At the HSE level, a (110) slab of strontium orthosilicate [P2<sub>1</sub>/m, #11] (film thickness 7.7 Å) shows an ionization energy of 4.67 eV.
According to HSEsol+SOC, a (010) slab of ordered PbS<sub>0.2</sub>Te<sub>0.8</sub> [C2/m, #12] (film thickness 6.7 Å) has an ionization energy of 4.67 eV.
At the TASK level, the (10-10) surface of TlBr [P63/mmc] (11.6 Å film) shows an ionization energy of 5.29 eV.
According to TASK, a film, in (100) orientation, of CdMgO<sub>6</sub>Zn<sub>4</sub> (film thickness ca. 13 Å, Miller indices {001} referred to the underlying tetragonal lattice) has an ionization energy of 5.18 eV.
At the SCAN level, the (10-10) surface of Ge5Si [P-62m] (11.9 Å film, hydrogen-capped) shows an ionization energy of 4.53 eV.
According to GGA-PBEsol, the (110) surface of Ba3ZnN2O [P4/mmm] (14.4 Å film) has an ionization energy of 2.43 eV.
According to optB88-vdW, the (010) surface of LaCO [C2/m] (5.9 Å film) has an ionization energy of 4.51 eV.
According to HSEsol, a (010) slab of Br<sub>2</sub>CaH<sub>2</sub>O<sub>2</sub>Pb [Cm, #8] (film thickness 7.8 Å) has an ionization energy of 6.58 eV.